Calculated properties

| compound | system | theory | remark | std dev of initial-state ΔBE(Ga 1s) over atomic sites [eV] | most negative initial-state Ga 1s XPS chemical shift from the mean binding energy [eV] | ΔBE_max(Ga 1s) (initial-state approximation, referenced to the site average) [eV] |
|---|---|---|---|---|---|---|
| underdense amorphous InGaZnO₄ of density 4.75 g/cm³ | 24 Ga atoms, sample 4, generated by quenching, no defect introduced | DFT-r2SCAN | not checked against measurements; a learned potential made the glass | 0.28 | -0.56 | 0.46 |
| amorphous InGaZnO_x (In/Ga/Zn molar ratio 2/2/1) | 28 Ga atoms, sample 2, generated by quenching, no defect introduced | DFT-r2SCAN | not checked against measurements; a learned potential made the glass | 0.24 | -0.38 | 0.55 |